## bixbyite In₂O₃, indium-site vanadium, charge 0, spin 1, on the In site with 6 O at a mean 2.19 Å, about C2 symmetry, nucleus: In with 6 O at 2.12 to 2.25 Å, 3.82 Å from the atom with the most spin, mean of 2 alike
r2SCAN on HSE06 geometries results
remark: rough, as it's sensitive to the k-mesh; the isotropic part lacks core polarization
A_iso(¹¹⁵In): 3.87 MHz
anisotropic ¹¹⁵In hyperfine interaction constant b (A∥ = a + 2b): 0.35 MHz

## zinc-blende InP (F-43m), O on P's site next to Si on In's site, charge +1, spin 1/2, about Cs symmetry, nucleus: In with 4 P at 2.55 to 2.58 Å, 4.17 Å from the atom with the most spin, mean of 2 alike
r2SCAN on HSE06 geometries results
remark: this charge is never the stable one; the isotropic part lacks core polarization; in a test radical the isotropic part was over 25% off the all-electron value
A_iso(¹¹⁵In): 53.6 MHz
anisotropic ¹¹⁵In hyperfine interaction constant b (A∥ = a + 2b): 3.69 MHz